Calculated properties

Formula; Symmetry; Theory; Computed E_g [eV]
ordered Ta₄AlSi₀.₅Ge₀.₅; No. 89; HSE06; 0.00
Ga₂AlBN₄; No. 111; DD-r2SCANH; 4.75